Simulation summary

La<sub>6</sub>GeAs<sub>2</sub>Te<sub>3</sub> in C2/m, #12 by r2SCAN+rVV10 → average Bader volume per La atom 24.0 Å³, average Bader volume per Ge atom 37.1 Å³, average Bader volume per As atom 36.2 Å³, average Bader volume per Te atom 42.8 Å³
Y4Rh12Si in Im-3m by DFT-r2SCAN → E<sub>f</sub> -0.7 eV atom⁻¹
Fe2AlGe in Pm-3m by DFT-r2SCAN → d ln μ/d ln V of the magnetic moment μ 4.04, incompressibility K 112 GPa
ZnCeCs<sub>2</sub>O<sub>4</sub> in I-4, #82 by DFT-r2SCAN → cesium 5p occupation number per atom 5.9, DOS-weighted average of E − E<sub>VBM</sub> over occupied Cs 5p states -7.89 eV, cerium 5d occupation number per atom 1.7, DOS-weighted average of E − E<sub>VBM</sub> over occupied Ce 5d states -2.25 eV, cerium 4f occupation number per atom 0.9, DOS-weighted average of E − E<sub>VBM</sub> over occupied Ce 4f states -1.33 eV
Pt<sub>3</sub>MnCa<sub>2</sub>Ge<sub>4</sub> in P-4m2, #115 by DFT-r2SCAN → free-carrier plasma frequency 4.42 eV, root mean square (RMS) electron velocity on the Fermi surface 5.84 ×10⁵ m/s, electrical resistivity times electron MFP 15.3 ×10⁻¹⁶ Ω m², min. plasma freq. 2.47 eV, plasma frequency along the direction where it is highest 5.12 eV, best-axis ρλ 11.5 ×10⁻¹⁶ Ω m²
AuCsP<sub>2</sub>S<sub>7</sub> in C2/c, #15 by DFT-HSE06 → calculated minimum direct band gap 2.48 eV, calculated E<sub>g</sub>^SOC 2.44 eV, calculated minimum vertical band gap in the presence of SOC 2.50 eV
RhFe<sub>3</sub>O in Pm-3m, #221 by DFT-r2SCAN → iron 3d density of states at the Fermi energy per eV per iron atom 1.08, rhodium 4d density of states at the Fermi energy per eV per rhodium atom 0.34, oxygen 2p density of states at the Fermi energy per eV per oxygen atom 0.14
BiScIn2S6 in P21/m by r2SCAN+rVV10 → volume 25 A^3/atom
ZnCuPtNb in F-43m, #216 by DFT-r2SCAN → volume 15 A^3/atom
Sn<sub>2</sub>YBa in P4/mmm, #123 by DFT-r2SCAN → unscreened free-carrier plasma energy ħω_p 3.45 eV, minimum unscreened ħω_p over polarizations 3.06 eV, energy of the lowest-lying plasmon 11.60 eV, α<sub>s</sub> (opaque sample) 49 %, VLT (10 nm film) 28 %, width of the hyperbolic frequency range 0.00 eV
ZnAgPt<sub>2</sub> in R-3m, #166 by DFT-r2SCAN → E<sub>f</sub> -0.3 eV atom⁻¹
ordered Mg<sub>0.5</sub>Zn<sub>0.5</sub>Hf<sub>2</sub> in P4/mmm, #123 by DFT-r2SCAN → free-carrier plasma frequency 3.52 eV, root mean square (RMS) electron velocity on the Fermi surface 3.65 ×10⁵ m/s, electrical resistivity times electron MFP 15.5 ×10⁻¹⁶ Ω m², min. plasma freq. 2.66 eV, plasma frequency along the direction where it is highest 3.88 eV, best-axis ρλ 12.8 ×10⁻¹⁶ Ω m²